Calculated properties

Within r²SCAN+rVV10, the reaction GeH3SiH3(g) → GeH2SiH3* + H* (dissociative adsorption) at facing atoms of two dimer rows (bare Si and bare Si) on bare (001) face of silicon in its (2×1) phase (cell area 2.36 nm²) (remark: this method missed its lab check on barriers; a state with two lone dangling bonds may have a lower, spin-polarized form; no saddle was found; the barrier from the intact adsorbed state is unknown) is found to have an activation barrier (from the start of the path) of 0.00 eV. Within r²SCAN+rVV10, the ligand transfer F* + GeCl4 → Cl* + GeFCl3, which hands Cl to a top Si atom (originally bonded to 3 O and 1 F) on amorphous SiO2 with 4.1 F per nm² (1.45 nm² cell) (remark: this method missed its lab check on barriers; one patch of a glass that a learned potential made; the surface is metastable, as it has a lower form) is found to have an activation barrier (from the adsorbed state) of 2.04 eV, a transition-state energy (relative to the separated reactants) of 1.49 eV, a reverse barrier (from the adsorbed products) of 1.01 eV and an overall barrier (largest rise from any state to a later one, desorption included) of 2.04 eV. The reaction Al-O + HCl → Al-Cl + H-O of one molecule with one Al-O bond in vitreous Al2SiO5 (at one representative 1.81 Å Al–O bond, attacked Al coordinated by 4 O, leaving O by 1 Si and 2 Al at 112° and 122° to that bond) was studied in r²SCAN on r²SCAN+rVV10 geometries (remark: barely checked against measurements; a learned potential made the glass; other bonds change too; probably about 0.2 eV too low, to judge by coupled cluster on molecules; the search is unsure in glasses with a metal; includes the molecule's move from another atom, where it may react more easily), where its activation barrier (from the molecule's lowest state beside the bond) equals 2.13 eV. The etch step (*NH)(*O)SiF2 + H2O(g) → (*NH)SiF2(OH) + *OH (H2O breaking the Si-O back bond; once the site has reacted with 1 HF) on a-Si2N2O with coverages of 1.7 nm⁻² for NH2, 3.4 nm⁻² for OH and 3.4 nm⁻² for NH (at the Si initially bonded to F at 1.58 and 1.60 Å, O at 1.62 Å and N at 1.68 Å, breaking its 1.62 Å bond, 1.18 nm² cell) was studied in HSE06-D3(BJ)//r²SCAN+rVV10 (remark: r2SCAN+rVV10 missed its lab check on barriers; a higher saddle may lie on the way; its edge-sharing tetrahedra may be unusually reactive; one patch of a glass that a learned potential made; one site of one small amorphous model; the surface is metastable, as it has a lower form), where its activation barrier (from the adsorbed state) equals 1.88 eV. The ligand transfer F* + AlCl(CH3)2 → CH3* + AlFCl(CH3), which hands CH3 to the added Al atom (originally bonded to 5 F; already with 1 CH3 in place of as many F) on alpha-AlF3 (01-12) slab with one surplus AlF3 formula unit on the surface (1.92 nm² supercell) was studied in rev-vdW-DF2//r²SCAN+rVV10 (remark: r2SCAN+rVV10 missed its lab check on barriers; a higher saddle may lie on the way; a lower path may exist; the barrier may be largely the molecule's release from another site; the saddle covers only part of the step), where its activation barrier (from the adsorbed state) equals 1.55 eV, its transition-state energy (relative to the separated reactants) equals -0.39 eV, its reverse barrier (from the adsorbed products) equals 1.95 eV and its overall barrier (largest rise from any state to a later one, desorption included) equals 2.62 eV. The reaction CH3* + H* → CH4(g) (recombinative desorption) at two bonded surface atoms (Ga-CH3 and Sb-H) on otherwise clean GaAs(110) (1.35 nm² cell) was studied in rev-vdW-DF2//r²SCAN+rVV10 (remark: r2SCAN+rVV10 missed its lab check on barriers), where its activation barrier equals 1.14 eV and its reverse barrier (from the adsorbed products) equals 1.86 eV. The ligand transfer F* + Si(CH3)3(NMe2) → NMe2* + SiF(CH3)3, which hands NMe2 to a top Al atom (originally bonded to 4 F and 2 O) on amorphous form of AlOF (1.39 nm² supercell) was studied in ωB97M-V//r²SCAN+rVV10 (remark: r2SCAN+rVV10 missed its lab check on barriers; a lower path may exist; one site of one small amorphous model; the starting site has a lower form), where its activation barrier (from the adsorbed state) equals 1.62 eV, its transition-state energy (relative to the separated reactants) equals 0.87 eV, its reverse barrier (from the adsorbed products) equals 2.45 eV and its overall barrier (largest rise from any state to a later one, desorption included) equals 1.62 eV. Within RPBE//r²SCAN+rVV10, the reaction O-AlCl2* + H2O → O-AlCl(OH)* + HCl (co-reactant's ligand exchange; following O-H* + AlCl3 → O-AlCl2* + HCl; the grafted Al is bonded to one O and one OH of the surface) on hydroxylated hexagonal La2O3(0001), with 10.0 OH per nm² (1.20 nm² cell) (remark: r2SCAN+rVV10 missed its lab check on barriers; other bonds change too; the barrier may be largely the molecule's release from another site; the saddle covers only part of the step; the saddle may be that of another motion) is found to have an activation barrier (from the adsorbed state) of 0.73 eV, a transition-state energy (relative to the separated reactants) of 0.46 eV and an overall barrier (largest rise from any state to a later one, desorption included) of 1.21 eV. The etch step *AlF + HCl(g) → *AlF-Cl + H (on 1 N), where Cl is shared with Al (HCl splitting its H-Cl bond) on AlN(0001) at 0.75 monolayer F coverage (per outermost Al atom) (at a site with one Al that starts bonded to F at 1.67, N at 1.91, N at 1.93 and N at 1.93 Å, 1.00 nm² cell) was studied in r²SCAN+rVV10 (remark: not checked against measurements; a higher saddle may lie on the way; a lower path may exist; the molecule first splits at other atoms; the polar slab has an unscreened field; the saddle covers only a later part of the step), where its activation barrier (from the adsorbed state) equals 1.46 eV and its transition-state energy (relative to the separated reactants) equals 0.23 eV. Within rev-vdW-DF2//r²SCAN+rVV10, the ligand transfer O* + TaF5 → O-TaF4* + F*, which hands F to a top In atom (originally bonded to 5 O) on clean (111) surface of bixbyite In2O3 (1.78 nm² supercell) (remark: not checked against measurements; a higher saddle may lie on the way; the barrier may be largely the molecule's release from another site; the ligand ends on another atom) is found to have an activation barrier (from the adsorbed state) of 0.93 eV, a transition-state energy (relative to the separated reactants) of -1.29 eV, a reverse barrier of 0.28 eV and an overall barrier (largest rise from any state to a later one) of 0.93 eV. Within RPBE//r²SCAN+rVV10, the etch step *PH + HCl(g) → Cl (on 1 In) + *PH-H (HCl splitting its H-Cl bond; once the site has reacted with 1 HCl) on adsorbate-free InP(110) (cell area 1.47 nm²) (remark: not checked against measurements; a barrierless path may exist) is found to have an activation barrier (from the adsorbed state) of 0.77 eV, a transition-state energy (relative to the separated reactants) of 0.45 eV and a reverse barrier of 0.56 eV. The reaction Fe(CO)5 → Fe(CO)4* + CO (neutral ligand's displacement) on beta-Si3N4 (0001) surface, 6.0 NH2/nm² + 6.0 NH/nm² (1.50 nm² supercell) was studied in RPBE//r²SCAN+rVV10 (remark: not checked against measurements), where its activation barrier (from the adsorbed state) equals 1.72 eV, its transition-state energy (relative to the separated reactants) equals 1.96 eV, its reverse barrier (from the adsorbed products) equals 0.33 eV and its overall barrier (largest rise from any state to a later one, desorption included) equals 1.96 eV. Within HSE06-D3(BJ)//r²SCAN+rVV10 with a CCSD(T) cluster correction, the etch step (*Ge)2(*GeF)GeF + MeOH(g) → (*Ge)2(*GeF)Ge(OCH3) + HF(g) (MeOH replacing F) on (2×1)-reconstructed Ge(100) surface with each dimer atom capped by a single F (cell area 1.28 nm²) (remark: r2SCAN+rVV10 missed its lab check on barriers) is found to have an activation barrier (from the adsorbed state) of 0.54 eV, a transition-state energy (relative to the separated reactants) of -0.12 eV, a reverse barrier (from the adsorbed products) of 0.50 eV and an overall barrier (largest rise from any state to a later one, desorption included) of 0.56 eV. Within rev-vdW-DF2//r²SCAN+rVV10, the etch step (*C)2(*CH)CH + H(g) → (*C)2CH2 + *CH• (H• breaking the C-C dimer bond) on diamond(100)-(2×1), with one H on each dimer atom (1.01 nm² cell) (remark: r2SCAN+rVV10 missed its lab check on barriers; semilocal DFT tends to lower or remove radicals' barriers) is found to have an activation barrier (from the adsorbed state) of 1.38 eV, a transition-state energy (relative to the separated reactants) of 1.28 eV, a reverse barrier of 1.99 eV and an overall barrier (largest rise from any state to a later one) of 1.38 eV. The ligand transfer Cl* + Ga(CH3)3 → CH3* + GaCl(CH3)2, which hands CH3 to a top Hf atom (originally bonded to 4 O and 3 Cl) on chlorinated (-111) facet of m-HfO2 carrying 9.2 Cl per square nanometre (1.31 nm² supercell) was studied in HSE06-D3(BJ)//r²SCAN+rVV10 (remark: r2SCAN+rVV10 missed its lab check on barriers; a lower path may exist; includes the strain of a crowded layer; the saddle may be that of another motion), where its activation barrier (from the adsorbed state) equals 1.48 eV, its transition-state energy (relative to the separated reactants) equals 0.87 eV and its overall barrier (largest rise from any state to a later one, desorption included) equals 1.48 eV. The etch step F2(g) → F (on a further Si) + F (on the site's own Ge), with the surface's Si-Ge and Ge-Si parted, and Si-Ge formed (the first reaction of F2 near the Ge-Ge back bond of (*Ge)(*Si)(*SiH)GeH) on Si0.5Ge0.5(100)-(2×1):H (one H per dimer atom) (at a site with one Ge that starts bonded to H at 1.54, Si at 2.40, Si at 2.46 and Ge at 2.44 Å, 1.22 nm² cell) was studied in r²SCAN+rVV10 (remark: this method missed its lab check on barriers; another bond may react more easily; no saddle was found; one random arrangement of the alloy), where its activation barrier (from the start of the path) equals 0.00 eV. Within r²SCAN on r²SCAN+rVV10 geometries, the reaction Zn-O + NH3 → Zn-NH2 + H-O of one molecule with one Zn-O bond in vitreous InGaZnO4 (at the bond site of the lowest-energy saddle point identified) (remark: barely checked against measurements; a learned potential made the glass; probably about 0.2 eV too low, to judge by coupled cluster on molecules; the search is unsure in glasses with a metal; the molecule may have easier ways to react; the attacked bond doesn't fully break; a higher saddle may lie on the way; includes the molecule's move from another atom, where it may react more easily) is found to have an activation barrier (from the molecule's lowest state beside the bond) of 0.65 eV. The reaction Si-Si + H2S → Si-SH + H-Si of one molecule with one Si-Si bond in hydrogenated amorphous silicon (a-Si:H) containing 10% hydrogen (H12Si108 supercell) (one bond chosen as typical (2.29 Å), attacked Si coordinated by 1 H and 3 Si, leaving Si by 4 Si, angles to the bond 103°, 113°, 123°) was studied in r²SCAN on r²SCAN+rVV10 geometries (remark: barely checked against measurements; a learned potential made the glass; probably about 0.2 eV too low, to judge by coupled cluster on molecules; the attacked bond doesn't fully break), where its activation barrier (from the molecule's lowest state beside the bond) equals 1.46 eV. The reaction H2O → OH* + H* (dissociative adsorption) on clean (001) facet of monoclinic WO3 (1.08 nm² supercell) was studied in ωB97M-V//r²SCAN+rVV10 (remark: r2SCAN+rVV10 missed its lab check on barriers), where its activation barrier (from the adsorbed state) equals 1.18 eV, its transition-state energy (relative to the separated reactants) equals 0.01 eV, its reverse barrier equals 0.14 eV and its overall barrier (largest rise from any state to a later one) equals 1.18 eV. Within r²SCAN+rVV10, the ligand transfer F* + SiCl3(CH3) → Cl* + SiFCl2(CH3), which hands Cl to a top Zr atom (originally bonded to 5 F and 3 O) on F-terminated m-ZrO2(-111) (18.0 F nm⁻²) (1.33 nm² supercell) (remark: this method missed its lab check on barriers; a higher saddle may lie on the way; the starting site has a lower form; the surface is metastable, as it has a lower form) is found to have an activation barrier (from the adsorbed state) of 0.83 eV, a transition-state energy (relative to the separated reactants) of 0.31 eV, a reverse barrier (from the adsorbed products) of 0.58 eV and an overall barrier (largest rise from any state to a later one, desorption included) of 0.83 eV. Within PBE0-D3(BJ) on r²SCAN+rVV10 geometries, the reaction Sn-O + H2 → Sn-H + H-O of one molecule with one Sn-O bond in vitreous ZnSnO3 (at the bond site of the lowest-energy saddle point identified) (remark: barely checked against measurements; a learned potential made the glass; probably about 0.2 eV too low, to judge by coupled cluster on molecules; the search is unsure in glasses with a metal; reducing the cations instead may be far more favourable; the molecule may have easier ways to react; the attacked bond doesn't fully break; a higher saddle may lie on the way) is found to have an activation barrier (from the molecule's lowest state beside the bond) of 0.57 eV. The ligand transfer F* + GaCl3 → Cl* + GaFCl2, which hands Cl to a top Al atom (originally bonded to 2 O and 2 F) on a-Al2O3 surface, F surface density 7.2 nm⁻² (1.11 nm² supercell) was studied in RPBE//r²SCAN+rVV10 (remark: r2SCAN+rVV10 missed its lab check on barriers; a higher saddle may lie on the way; a lower path may exist; one patch of a glass that a learned potential made; the surface is metastable, as it has a lower form), where its activation barrier (from the adsorbed state) equals 1.00 eV, its transition-state energy (relative to the separated reactants) equals 0.59 eV, its reverse barrier (from the adsorbed products) equals 0.03 eV and its overall barrier (largest rise from any state to a later one, desorption included) equals 1.02 eV. The reaction Ta-N + CH3OH → Ta-OCH3 + H-N of one molecule with one Ta-N bond in vitreous Ta3N5 (at the bond site of the lowest-energy saddle point identified) was studied in PBE0-D3(BJ) on r²SCAN+rVV10 geometries (remark: barely checked against measurements; a learned potential made the glass; probably about 0.2 eV too low, to judge by coupled cluster on molecules; the search is unsure in glasses with a metal; the molecule may have easier ways to react; the attacked bond doesn't fully break; includes the molecule's move from another atom, where it may react more easily), where its activation barrier (from the molecule's lowest state beside the bond) equals 0.59 eV. Within HSE06-D3(BJ)//r²SCAN+rVV10, the reaction Ga(C2H5)2* → GaC2H5* + H* + C2H4(g) (β-hydride elimination; the group's β H atom goes to a surface Ga atom that is three or more bonds from its site) at two bonded surface atoms (Ga-H and As-Ga(C2H5)2) on otherwise adsorbate-free GaAs(110) surface (1.35 nm² supercell) (remark: not checked against measurements) is found to have an activation barrier of 1.46 eV, a reverse barrier (from the adsorbed products) of 0.54 eV and an overall barrier (largest rise from any state to a later one, desorption included) of 1.57 eV.